Calculated properties

Si0.5Ge0.5(100)-(2×1), with one H on each dimer atom, then modified (H replaced by Cl: 3.3 per nm²), recoil ejection of SiCl from the surface, kick along the outward normal to the group SiCl as a whole, which has 3 Si-Ge bonds to the surface and whose Si lies 1.93 Å below the highest atom, 1.22 nm² cell at 0 K / r2SCAN meta-GGA / pre-kick mean Si-Ge bond length to the surface 2.41 Å / Si–Cl distance inside the group before the recoil kick 2.07 Å / sum of Bader charges over the group's atoms prior to recoil 0.20 e